Calculations on a loss peak (mostly the Si-H stretch of SiH bonded to three Ge) in the infrared difference spectrum (after less before, reacting groups only, field normal to the surface, 20 cm-1 line width) of the step H* + H* → H2(g) (at neighbouring atoms of two dimers in one row (Si-H and Si-H)) on otherwise clean Si0.25Ge0.75(001)-2×1 (2.5 nm² cell) with r2SCAN+rVV10 (remark: not checked against measurements; the product may have lower forms) yield an IR int. loss (normalized per cell, height-matched single line) of 17 km/mol.
Calculations on a loss peak (mostly the O-H stretch of OH bonded to Hf; the higher in wavenumber of 2 such) in the infrared difference spectrum (after less before, reacting groups only, field normal to the surface, 20 cm-1 line width) of the step O-HfCl(OH)2* + H2O → O-Hf(OH)3* + HCl (earlier: HfCl4 binds at O-H and loses Cl as HCl, then H2O replaces the grafted group's Cl with OH, releasing HCl (twice)) on hydroxylated α-cristobalite SiO2(101) (single silanols, 4.9 OH/nm²) (1.6 nm² cell) with r2SCAN+rVV10 (remark: not checked against measurements; the product may have lower forms) yield an IR int. loss (normalized per cell, height-matched single line) of 4.3 km/mol.